compound; system; method; energy of mixing from Ge2AsP and Si2AsP as such sheets [meV/atom]
Si5GeAs3P3; 2D sheet; PET-OMAD-S (machine-learned potential); 9.582